Compound  Space group  Theory  Result
Li2LaCeS4  P2/m  r2SCAN meta-GGA  number of electrons in occupied 3p states per S atom 4.8; barycentre of the filled part of the S 3p band referenced to the valence band edge Ev -3.18 eV
Ga3Au2La  P6/mmm  r2SCAN meta-GGA  number of electrons in occupied 4s states per Ga atom 1.1; centre of gravity of the occupied Ga 4s states with respect to the Fermi energy -6.86 eV; number of electrons in occupied 4p states per Ga atom 2.3; centre of gravity of the occupied Ga 4p states with respect to the Fermi energy -3.87 eV
Ga2Ru2Sr2C  C2/m  r2SCAN meta-GGA  number of electrons in occupied 2p states per C atom 3.1; centre of gravity of the occupied C 2p states with respect to the Fermi energy -3.97 eV
HfZrPdAu  P4mm  r2SCAN meta-GGA  number of electrons in occupied 5d states per Hf atom 2.9; centre of gravity of the occupied Hf 5d states with respect to the Fermi energy -1.84 eV; number of electrons in occupied 4d states per Zr atom 3.1; centre of gravity of the occupied Zr 4d states with respect to the Fermi energy -1.81 eV; number of electrons in occupied 4d states per Pd atom 9.3; centre of gravity of the occupied Pd 4d states with respect to the Fermi energy -3.26 eV
Y6Te3Se2S  C2/m  r²SCAN+rVV10  number of electrons in occupied 4d states per Y atom 2.2; number of electrons in occupied 5s states per Te atom 1.6; centre of gravity of the occupied Te 5s states with respect to the Fermi energy -12.64 eV; number of electrons in occupied 5p states per Te atom 4.6; centre of gravity of the occupied Te 5p states with respect to the Fermi energy -4.23 eV; number of electrons in occupied 4p states per Se atom 4.6
PaK5Se5  C2/m  r²SCAN+rVV10  number of electrons in occupied 3p states per K atom 6.0; barycentre of the filled part of the K 3p band referenced to the valence band edge Ev -13.12 eV; number of electrons in occupied 6d states per Pa atom 2.7; number of electrons in occupied 5f states per Pa atom 1.7; barycentre of the filled part of the Pa 5f band referenced to the valence band edge Ev -0.67 eV; number of electrons in occupied 4p states per Se atom 4.9
LuRhF7  P21  r2SCAN meta-GGA  number of electrons in occupied 2p states per F atom 5.5; barycentre of the filled part of the F 2p band referenced to the valence band edge Ev -3.63 eV
ZrMn2LiSe6  P-3m1  r²SCAN+rVV10  number of electrons in occupied 3d states per Mn atom 5.3; centre of gravity of the occupied Mn 3d states with respect to the Fermi energy -3.68 eV; number of electrons in occupied 4d states per Zr atom 2.7; number of electrons in occupied 4p states per Se atom 4.6; centre of gravity of the occupied Se 4p states with respect to the Fermi energy -3.06 eV
AuPd3Ti  P-1  r2SCAN meta-GGA  number of electrons in occupied 3d states per Ti atom 2.7; centre of gravity of the occupied Ti 3d states with respect to the Fermi energy -2.62 eV; number of electrons in occupied 4d states per Pd atom 9.3; centre of gravity of the occupied Pd 4d states with respect to the Fermi energy -3.10 eV; number of electrons in occupied 5d states per Au atom 9.6; centre of gravity of the occupied Au 5d states with respect to the Fermi energy -5.02 eV
MnRbBrCl2  R-3m  r²SCAN+U+rVV10  number of electrons in occupied 3p states per Cl atom 5.7; barycentre of the filled part of the Cl 3p band referenced to the valence band edge Ev -2.25 eV
NbPtSi  P-62m  r2SCAN meta-GGA  number of electrons in occupied 4d states per Nb atom 4.4; centre of gravity of the occupied Nb 4d states with respect to the Fermi energy -2.74 eV; number of electrons in occupied 5d states per Pt atom 8.9; centre of gravity of the occupied Pt 5d states with respect to the Fermi energy -4.75 eV; number of electrons in occupied 3p states per Si atom 2.9; centre of gravity of the occupied Si 3p states with respect to the Fermi energy -4.55 eV
C18H17BrN2O2  P21  r²SCAN+rVV10  number of electrons in occupied 2p states per N atom 3.3; barycentre of the filled part of the N 2p band referenced to the valence band edge Ev -5.75 eV; number of electrons in occupied 4p states per Br atom 5.0; barycentre of the filled part of the Br 4p band referenced to the valence band edge Ev -2.87 eV
GaHg2Cl  P21/m  r²SCAN+rVV10  number of electrons in occupied 5d states per Hg atom 10; centre of gravity of the occupied Hg 5d states with respect to the Fermi energy -7.23 eV; number of electrons in occupied 4s states per Ga atom 1.9; centre of gravity of the occupied Ga 4s states with respect to the Fermi energy -4.65 eV; number of electrons in occupied 4p states per Ga atom 1.2; number of electrons in occupied 3p states per Cl atom 5.4
VRbCs2O4  P21/m  r2SCAN meta-GGA  number of electrons in occupied 5p states per Cs atom 5.9; barycentre of the filled part of the Cs 5p band referenced to the valence band edge Ev -6.88 eV; number of electrons in occupied 4p states per Rb atom 6.0; barycentre of the filled part of the Rb 4p band referenced to the valence band edge Ev -9.33 eV; number of electrons in occupied 3d states per V atom 3.0; barycentre of the filled part of the V 3d band referenced to the valence band edge Ev -2.27 eV
C12H16O4  P-1  r²SCAN+rVV10  number of electrons in occupied 2p states per C atom 2.8; barycentre of the filled part of the C 2p band referenced to the valence band edge Ev -4.28 eV; number of electrons in occupied 1s states per H atom 0.7; barycentre of the filled part of the H 1s band referenced to the valence band edge Ev -4.57 eV; number of electrons in occupied 2p states per O atom 4.5; barycentre of the filled part of the O 2p band referenced to the valence band edge Ev -3.13 eV
CeMgSi2  I41/amd  r2SCAN meta-GGA  number of electrons in occupied 5d states per Ce atom 2.4; centre of gravity of the occupied Ce 5d states with respect to the Fermi energy -2.53 eV; number of electrons in occupied 4f states per Ce atom 1.2; centre of gravity of the occupied Ce 4f states with respect to the Fermi energy -0.41 eV; number of electrons in occupied 3p states per Si atom 3.1; centre of gravity of the occupied Si 3p states with respect to the Fermi energy -3.32 eV
GaCrFe2  F-43m  r2SCAN meta-GGA  number of electrons in occupied 4p states per Ga atom 2.8; centre of gravity of the occupied Ga 4p states with respect to the Fermi energy -3.46 eV
IrRh3V12  Pmmm  r2SCAN meta-GGA  number of electrons in occupied 3d states per V atom 3.9; centre of gravity of the occupied V 3d states with respect to the Fermi energy -1.89 eV; number of electrons in occupied 4d states per Rh atom 8.2; centre of gravity of the occupied Rh 4d states with respect to the Fermi energy -3.80 eV; number of electrons in occupied 5d states per Ir atom 7.8; centre of gravity of the occupied Ir 5d states with respect to the Fermi energy -4.10 eV
CuPbRbBr4  P21/m  r²SCAN+rVV10  number of electrons in occupied 4p states per Rb atom 6.0; barycentre of the filled part of the Rb 4p band referenced to the valence band edge Ev -10.89 eV; number of electrons in occupied 6s states per Pb atom 2.0; barycentre of the filled part of the Pb 6s band referenced to the valence band edge Ev -7.80 eV; number of electrons in occupied 6p states per Pb atom 1.4; number of electrons in occupied 3d states per Cu atom 9.8
RhZn3K2F12  C2/m  r2SCAN meta-GGA  number of electrons in occupied 3p states per K atom 6.0; centre of gravity of the occupied K 3p states with respect to the Fermi energy -11.98 eV; number of electrons in occupied 3d states per Zn atom 9.9; centre of gravity of the occupied Zn 3d states with respect to the Fermi energy -3.63 eV; number of electrons in occupied 4d states per Rh atom 6.7; centre of gravity of the occupied Rh 4d states with respect to the Fermi energy -3.54 eV
AuZnKTe2  Cmme  r²SCAN+rVV10  number of electrons in occupied 3p states per K atom 6.0; barycentre of the filled part of the K 3p band referenced to the valence band edge Ev -14.87 eV; number of electrons in occupied 3d states per Zn atom 10; barycentre of the filled part of the Zn 3d band referenced to the valence band edge Ev -7.23 eV; number of electrons in occupied 5d states per Au atom 9.8; barycentre of the filled part of the Au 5d band referenced to the valence band edge Ev -3.50 eV
HfMnBa2Te5  Cmc21  r²SCAN+rVV10  number of electrons in occupied 5p states per Ba atom 6.0; barycentre of the filled part of the Ba 5p band referenced to the valence band edge Ev -13.13 eV; number of electrons in occupied 3d states per Mn atom 5.4; barycentre of the filled part of the Mn 3d band referenced to the valence band edge Ev -2.92 eV; number of electrons in occupied 5d states per Hf atom 2.7; number of electrons in occupied 5s states per Te atom 1.8
RhNi3Ca2P4  P-4m2  r2SCAN meta-GGA  number of electrons in occupied 3d states per Ni atom 8.9; centre of gravity of the occupied Ni 3d states with respect to the Fermi energy -2.61 eV; number of electrons in occupied 4d states per Rh atom 8.4; centre of gravity of the occupied Rh 4d states with respect to the Fermi energy -3.34 eV; number of electrons in occupied 3p states per P atom 3.9; centre of gravity of the occupied P 3p states with respect to the Fermi energy -4.46 eV
PuOSe  P4/nmm  r2SCAN meta-GGA  number of electrons in occupied 6d states per Pu atom 1.5; barycentre of the filled part of the Pu 6d band referenced to the valence band edge Ev -3.93 eV; number of electrons in occupied 5f states per Pu atom 5.0; barycentre of the filled part of the Pu 5f band referenced to the valence band edge Ev -1.87 eV; number of electrons in occupied 2p states per O atom 4.7; barycentre of the filled part of the O 2p band referenced to the valence band edge Ev -4.59 eV
MoTi2Ge2  P4/mbm  r2SCAN meta-GGA  number of electrons in occupied 3d states per Ti atom 2.9; centre of gravity of the occupied Ti 3d states with respect to the Fermi energy -2.13 eV; number of electrons in occupied 4d states per Mo atom 5.4; centre of gravity of the occupied Mo 4d states with respect to the Fermi energy -2.15 eV; number of electrons in occupied 4s states per Ge atom 1.3; centre of gravity of the occupied Ge 4s states with respect to the Fermi energy -9.75 eV
MgCrVP2O8F2  P-1  r²SCAN+U  number of electrons in occupied 3d states per Cr atom 4.0; barycentre of the filled part of the Cr 3d band referenced to the valence band edge Ev -3.59 eV; number of electrons in occupied 3d states per V atom 3.0; barycentre of the filled part of the V 3d band referenced to the valence band edge Ev -2.20 eV; number of electrons in occupied 3p states per P atom 1.0; barycentre of the filled part of the P 3p band referenced to the valence band edge Ev -6.51 eV
Al2MnNb6  P-62m  r2SCAN meta-GGA  number of electrons in occupied 4d states per Nb atom 4.2; centre of gravity of the occupied Nb 4d states with respect to the Fermi energy -1.86 eV; number of electrons in occupied 3d states per Mn atom 5.8; centre of gravity of the occupied Mn 3d states with respect to the Fermi energy -2.03 eV; number of electrons in occupied 3p states per Al atom 2.2; centre of gravity of the occupied Al 3p states with respect to the Fermi energy -2.37 eV
U2Ba3O7  C2  r²SCAN+U  number of electrons in occupied 5p states per Ba atom 5.9; barycentre of the filled part of the Ba 5p band referenced to the valence band edge Ev -14.36 eV; number of electrons in occupied 6d states per U atom 1.5; barycentre of the filled part of the U 6d band referenced to the valence band edge Ev -5.51 eV; number of electrons in occupied 5f states per U atom 2.8; barycentre of the filled part of the U 5f band referenced to the valence band edge Ev -1.71 eV
Sc4CoRh2Ga  R-3m  r2SCAN meta-GGA  number of electrons in occupied 4s states per Ga atom 1.3; centre of gravity of the occupied Ga 4s states with respect to the Fermi energy -6.69 eV; number of electrons in occupied 4p states per Ga atom 2.7; centre of gravity of the occupied Ga 4p states with respect to the Fermi energy -2.43 eV
Ba6SbP2I3  C2/m  r²SCAN+rVV10  number of electrons in occupied 5p states per Ba atom 6.0; barycentre of the filled part of the Ba 5p band referenced to the valence band edge Ev -12.95 eV; number of electrons in occupied 5s states per Sb atom 1.8; barycentre of the filled part of the Sb 5s band referenced to the valence band edge Ev -7.08 eV; number of electrons in occupied 5p states per Sb atom 5.0; barycentre of the filled part of the Sb 5p band referenced to the valence band edge Ev -0.23 eV
C18H14ClN3  P-1  r²SCAN+rVV10  number of electrons in occupied 2p states per C atom 2.7; barycentre of the filled part of the C 2p band referenced to the valence band edge Ev -5.70 eV; number of electrons in occupied 1s states per H atom 0.6; barycentre of the filled part of the H 1s band referenced to the valence band edge Ev -6.86 eV; number of electrons in occupied 2p states per N atom 3.3; barycentre of the filled part of the N 2p band referenced to the valence band edge Ev -5.89 eV
Ga4Ir2La3  C2/m  r2SCAN meta-GGA  number of electrons in occupied 5d states per La atom 2.1; centre of gravity of the occupied La 5d states with respect to the Fermi energy -2.36 eV; number of electrons in occupied 4f states per La atom 0.2; centre of gravity of the occupied La 4f states with respect to the Fermi energy -1.65 eV; number of electrons in occupied 5d states per Ir atom 8.0; centre of gravity of the occupied Ir 5d states with respect to the Fermi energy -2.71 eV